First-principles data

[HISS] zinc blende AlAs in F-43m, chromium atom occupying an aluminum lattice site, overall spin moment 3 μB when the defect charge is 0, 4 μB when it is -1 (remark: such barriers missed their lab check, and real ones can be far lower): classical barrier to electron trapping by the defect in charge state 0, from configuration-coordinate curves = 2.36 eV, E_b (Marcus), electron capture, q = 0 = 1.86 eV, ΔE_b for h⁺ capture (Marcus), initial charge state -1 = 0.66 eV
[HSE06 on r2SCAN geometries] amorphous mixed oxide of indium, gallium and zinc in the atomic proportions 1:2:1, O atom (bonded to 2 In and 2 Ga at 1.94 to 2.35 Å), pristine, quenched model 6 (remark: such values missed their lab check; a learned potential made the glass): oxygen-17 quadrupolar coupling C_Q = 2.57 MHz
[PBEsol (partly with r2SCAN force constants) + T-matrix and Boltzmann transport] β-Ga2O3, lead atom occupying a gallium lattice site, 1×10²⁰ defects per cm³ on octahedral gallium sites, each of charge +1, ignoring scattering by free electrons and holes, mean over crystal directions (remark: the same calculation in r2SCAN missed its lab check on dopants that give free carriers; the defect's scattering is probably a little low): κ_L (300 K, boundary MFP 20 nm) = 5.01 W/(m·K), κ_L (300 K, boundary MFP 100 nm) = 7.42 W/(m·K), κ_L (300 K, boundary MFP 1000 nm) = 10.6 W/(m·K)
[harmonic transition-state theory on optB88-vdW//rev-vdW-DF2] reaction Ti(N(CH3)2)2Cl2* + Si* → Ti(N(CH3)2)2Cl* + SiCl* on Si-terminated C54-TiSi2(111) precovered with 8.8 Si per nm², lateral cell area: 1.82 nm² (remark: the same calculation in rev-vdW-DF2 missed its lab check on clean surfaces' barriers; the search may have missed a lower arrangement of the layer; the barrier may be too low, as DFT didn't follow the whole path; may be too fast, as any rise to the separated fragments isn't counted): log10 of the forward rate constant in s⁻¹ at 200 °C, per site at unit coverages = 7.4, log10 of the forward rate constant in s⁻¹ at 300 °C, per site at unit coverages = 8.0, log10 of the forward rate constant in s⁻¹ at 400 °C, per site at unit coverages = 8.4